rev-vdW-DF2 run on Al(CH3)F2(ads) → AlF2(ads) + CH3(ads) on Ni2Al3(10-11) with Al termination (remark: this method missed its lab check) finished: activation barrier from the adsorbed reactant = 0.87 eV, energy of the transition state relative to the gas-phase reactant = -1.46 eV
optB88-vdW//rev-vdW-DF2 run on the reaction CFO* → CO* + F* on Rh(100) (remark: the same calculation in rev-vdW-DF2 missed its lab check; the saddle is mainly another motion than the bond's breaking) finished: activation barrier from the adsorbed reactant = 0.45 eV
optB88-vdW//rev-vdW-DF2 run on elementary step cyclo[C(CH3)CH(O)CHCHCH]* → cyclo[C(CH3)CH(O)CHCCH]* + H* on the Ir(100) surface (remark: the same calculation in rev-vdW-DF2 missed its lab check) finished: activation barrier from the adsorbed reactant = 0.95 eV
RPBE//rev-vdW-DF2 run on reaction Ni(dmap)2* → Ni(CH3N(CH3)CH2C(CH3)O)(dmap)* + H* on Ni/Si-terminated NiSi(111) precovered with 7.8 Ni per nm², 1.54 nm² cell, dmap: 1-dimethylamino-2-propoxide (remark: the barrier may be too high, as the path starts above the reactants' lowest state) finished: activation barrier from the adsorbed reactant = 1.36 eV, energy of the transition state relative to the gas-phase reactant = 0.43 eV
rev-vdW-DF2 run on decomposition of surface-bound SiH4 to surface-bound SiH3 and H on Ru(0001) with 11.8 coadsorbed F atoms per nm², A = 1.02 nm² (remark: this method missed its lab check on clean surfaces' barriers; the barrier may be too high, as the path starts above the reactants' lowest state; the layer rearranges into a higher form than its reference, and a lower one may exist; a lower path, on which other bonds change too, may exist; the barrier may be too low, as DFT didn't follow the whole path) finished: activation barrier from the adsorbed reactant = 1.02 eV
optB88-vdW//rev-vdW-DF2 run on loss of SiH3 from adsorbed Si3H8, giving SiH3SiH2* and SiH3*, on Si-terminated Mo3Si(110) already carrying 3.7 PF3 per nm², A = 1.35 nm² (remark: the same calculation in rev-vdW-DF2 missed its lab check on clean surfaces' barriers; the layer rearranges into a higher form than its reference, and a lower one may exist) finished: activation barrier from the adsorbed reactant = 1.17 eV, reverse activation barrier from the separately adsorbed products = 1.57 eV, energy of the transition state relative to the gas-phase reactant = -0.14 eV, energy of the transition state less that on the clean surface, both relative to the gas = 1.38 eV
RPBE//rev-vdW-DF2 run on the reaction CH3OH* → CH3* + OH* on Mo(110) precovered with 10.7 O per nm², 1.12 nm² cell (remark: the layer has a lower arrangement that the search missed) finished: activation barrier from the adsorbed reactant = 1.39 eV, reverse activation barrier from the separately adsorbed products = 2.39 eV, energy of the transition state relative to the gas-phase reactant = 1.15 eV, energy of the transition state less that on the clean surface, both relative to the gas = 0.17 eV
rev-vdW-DF2 run on SiH2* → SiH* + H* on Si/Ti-terminated Ti5Si3(0001) (remark: this method missed its lab check; the program warned about an electronic state; the barrier may be too low, as DFT didn't follow the whole path) finished: activation barrier from the adsorbed reactant = 0.38 eV
r2SCAN+rVV10//rev-vdW-DF2 run on RuCl2* → RuCl* + Cl* on Al/Ru-terminated RuAl(110) (remark: the same calculation in rev-vdW-DF2 missed its lab check; the barrier may be too low, as DFT didn't follow the whole path; the slab's lower magnetic state isn't used) finished: activation barrier from the adsorbed reactant = 0.38 eV
rev-vdW-DF2 run on reaction CN* → C* + N* on Al-terminated D023-ZrAl3(110) (remark: this method missed its lab check) finished: activation barrier from the adsorbed reactant = 1.18 eV
rev-vdW-DF2 run on surface decomposition of CH3C(CH2)NC(CH3)NCH(CH2)CH2* to CH2CH(CH2)NC(CH3)NC(CH2)CH2* + H* on the Al termination of NiAl(100) (remark: this method missed its lab check) finished: activation barrier from the adsorbed reactant = 0.67 eV
RPBE//rev-vdW-DF2 run on reaction MoH2Cp2* → MoHCp2* + H* on Si-terminated tetragonal MoSi2(112) precovered with 4.8 CH3 per nm², A = 1.65 nm² (remark: the surface itself rearranges; the layer rearranges into a higher form than its reference, and a lower one may exist; the reactant is unbound in this method, so this means little) finished: activation barrier from the adsorbed reactant = 2.60 eV
optB88-vdW//rev-vdW-DF2 run on CH2OH* → HCHO* + H* on Al/Cu-terminated η2-CuAl(001) (axes b < c < a) (remark: the same calculation in rev-vdW-DF2 missed its lab check) finished: activation barrier from the adsorbed reactant = 0.59 eV
optB88-vdW//rev-vdW-DF2 run on Ti(CH3)Cl3(ads) → TiCl3(ads) + CH3(ads) on Al3Ti(110) with Al termination (remark: the same calculation in rev-vdW-DF2 missed its lab check; the program warned about an electronic state) finished: activation barrier from the adsorbed reactant = 0.64 eV, energy of the transition state relative to the gas-phase reactant = -1.61 eV
RPBE//rev-vdW-DF2 run on the reaction EtCpH* → (EtCp)* + H* on Si-terminated NiSi2(111) precovered with 13.0 Si per nm², 1.15 nm² cell, EtCpH: 1-ethylcyclopentadiene (remark: the surface itself rearranges; the barrier may be too high, as the path starts above the reactants' lowest state) finished: activation barrier from the adsorbed reactant = 1.21 eV
optB88-vdW//rev-vdW-DF2 run on the reaction Co(CH3CH(CH3)NCHCNCH(CH3)CH3)(iPr-dad)* → Co(iPr-dad)* + CH3CH(CH3)NCHCNCH(CH3)CH3* on Co/Si-terminated CoSi2(110), iPr-dad: 1,4-diisopropyl-1,4-diazabutadiene (remark: the same calculation in rev-vdW-DF2 missed its lab check) finished: activation barrier from the adsorbed reactant = 1.01 eV